Simulation summary

LiZn6Mo16TcO56 (space group P1) | r²SCAN | Young modulus 31 GPa
Cd₅Sn₃Ge₂N₁₀ (space group Pna2₁) | r²SCAN | Young modulus 156 GPa